{"compound": "GaIn2N6Sc3", "space_group": "C2/m", "method": "PBE", "hole effective mass mh* harmonically averaged over directions [mₑ]": 0.590}
{"compound": "AlB2N3", "space_group": "Cm", "system": "pressurized to 4 GPa", "method": "optB86b-vdW", "remark": "doubtful", "hole effective mass mh* harmonically averaged over directions [mₑ]": 1.093}
{"compound": "Al2LuO6Y", "space_group": "R32", "system": "pressurized to 6 GPa", "method": "MS2", "hole effective mass mh* harmonically averaged over directions [mₑ]": 0.908}
{"compound": "Cd3Zn3S5Se", "space_group": "P3m1", "method": "PBEsol", "hole effective mass mh* harmonically averaged over directions [mₑ]": 0.299}
{"compound": "SrCaHfTiO6", "space_group": "F-43m", "system": "on the lattice of SrCaHfZrO6", "method": "revTPSS", "remark": "doubtful", "hole effective mass mh* harmonically averaged over directions [mₑ]": 1.254}
{"compound": "AlGaInN3", "space_group": "Cmc21", "method": "PW91", "remark": "doubtful", "hole effective mass mh* harmonically averaged over directions [mₑ]": 0.545}
{"compound": "ordered Cd0.875Zn0.125Te", "space_group": "P3m1", "method": "PBEsol", "hole effective mass mh* harmonically averaged over directions [mₑ]": 0.172}
{"compound": "ordered Ga0.25Al0.75N", "space_group": "P3m1", "system": "(0001)-plane biaxial strain: +1.5%", "method": "mBJ", "hole effective mass mh* harmonically averaged over directions [mₑ]": 0.937}
{"compound": "BNbO4", "space_group": "I41/amd", "system": "+1.5% shear strain between [110] and [001]", "method": "PBE", "hole effective mass mh* harmonically averaged over directions [mₑ]": 1.901, "strain energy [meV atom⁻¹]": 0.927, "τ [GPa]": 2.173}
{"compound": "ordered Zr0.75Ti0.25O2", "space_group": "Pmm2", "method": "PBEsol", "hole effective mass mh* harmonically averaged over directions [mₑ]": 1.608}
{"compound": "Bi2FeO6Sc", "space_group": "R3", "system": "uniaxially strained by +2.4% along [0001], zero transverse strain", "method": "PBEsol", "remark": "doubtful", "hole effective mass mh* harmonically averaged over directions [mₑ]": 3.027}
{"compound": "CsKPb2Cl6", "space_group": "P4/mmm", "method": "PBE", "hole effective mass mh* harmonically averaged over directions [mₑ]": 0.189}